orthorhombic Ni14RhGe [Amm2]
functional: r2SCAN
mean atoms-in-molecules (AIM) basin volume for Ni: 10.7 Å³
mean atoms-in-molecules (AIM) basin volume for Rh: 14.1 Å³
mean atoms-in-molecules (AIM) basin volume for Ge: 12.0 Å³

tetragonal Ti6FeNi [I4/mmm]
functional: r2SCAN
mean atoms-in-molecules (AIM) basin volume for Ti: 14.2 Å³
mean atoms-in-molecules (AIM) basin volume for Fe: 18.1 Å³
mean atoms-in-molecules (AIM) basin volume for Ni: 17.8 Å³

cubic Cd3MnS4 [P-43m]
functional: r2SCAN+rVV10
mean atoms-in-molecules (AIM) basin volume for Cd: 20.3 Å³
mean atoms-in-molecules (AIM) basin volume for Mn: 14.3 Å³
mean atoms-in-molecules (AIM) basin volume for S: 29.4 Å³

tetragonal Ca2PdGa7 [P-4m2]
functional: r2SCAN
mean atoms-in-molecules (AIM) basin volume for Ca: 14.5 Å³
mean atoms-in-molecules (AIM) basin volume for Pd: 22.5 Å³
mean atoms-in-molecules (AIM) basin volume for Ga: 20.2 Å³

orthorhombic ordered Ba0.5Ca0.5Ge [Pnma]
functional: r2SCAN
mean atoms-in-molecules (AIM) basin volume for Ba: 30.3 Å³
mean atoms-in-molecules (AIM) basin volume for Ca: 16.3 Å³
mean atoms-in-molecules (AIM) basin volume for Ge: 35.1 Å³

monoclinic V3O5F [P2/m]
functional: r2SCAN+U
mean atoms-in-molecules (AIM) basin volume for V: 7.2 Å³
mean atoms-in-molecules (AIM) basin volume for O: 11.8 Å³
mean atoms-in-molecules (AIM) basin volume for F: 11.4 Å³

tetragonal Ti2CoGa2 [I4_1/amd]
functional: r2SCAN
mean atoms-in-molecules (AIM) basin volume for Ti: 11.1 Å³
mean atoms-in-molecules (AIM) basin volume for Co: 16.1 Å³
mean atoms-in-molecules (AIM) basin volume for Ga: 18.5 Å³

cubic PaRh3H [Pm-3m]
functional: r2SCAN
mean atoms-in-molecules (AIM) basin volume for Pa: 17.4 Å³
mean atoms-in-molecules (AIM) basin volume for Rh: 15.7 Å³
mean atoms-in-molecules (AIM) basin volume for H: 2.9 Å³